First-principles data

HSE12s gives the (110) surface of AuCu2Zn in Pmm2 (10.8 Å film) a theoretical energy gap of 0.00 eV.

GW (G0W0 from r2SCAN) predicts that a (110)-oriented In2Sr3As4 surface in No. 12 (12.1 Å slab) has a theoretical energy gap of 1.83 eV.

HSE predicts that a (11-20)-oriented CoLaPoO6 surface in No. 149 (5.2 Å slab) has a theoretical energy gap of 1.75 eV.

vdW-DF3-opt1 gives a (010)-oriented film of CuGeSiP3 (with a thickness of about 8 Å, orientation given in the ordered crystal's own axes) (remark: doubtful: so small a gap may close between the k-points) a theoretical energy gap of 0.02 eV.

WC predicts that a (10-11)-oriented film of In4AuNi2 (with a thickness of about 7 Å, orientation given in the ordered crystal's own axes) has a theoretical energy gap of 0.00 eV.

r²SCAN gives a (0001)-oriented Mo6Ta surface in No. 166 (12.7 Å slab) a theoretical energy gap of 0.00 eV.

HSEsol predicts that Rh8ZrSb2 in No. 71 has a theoretical energy gap of 0.00 eV.

HSE12 gives a (110)-oriented BeCsCl3 surface in No. 12 (20.9 Å slab) a theoretical energy gap of 6.91 eV.